{"formula": "zinc-blende ZnSe", "xc": "PBEsol", "distance between Se and its 4 nearest Zn neighbours [Å]": 2.44, "spring constant along the Se–Zn axis for each of the 4 nearest Zn atoms [eV/Å²]": 4.1}